Simulation summary

Calculations on an O vacancy in amorphous In-Ga-Zn oxide (In:Ga:Zn = 1:3:6) (mean over O sites bonded to 1 In + 2 Ga + 1 Zn) with r2SCAN (remark: a learned potential made the glass; not checked against measurements) yield a ΔE$_{site}$ relative to the average oxygen site (charge +2) of -0.16 eV.